Simulation summary

Au on Zr's site in monoclinic ZrO2 (P21/c) (charge 0, spin 1/2, about C1 symmetry, nucleus: Zr with 7 O at 2.06 to 2.25 Å, 4.77 Å from the atom with the most spin) was studied in r2SCAN on HSE06 geometries (remark: this charge is never the stable one), where its quadrupole coupling eQVzz/h of ⁹¹Zr equals -31.9 MHz and its net spin on the atom (in its Voronoi cell) equals 0.001 electrons.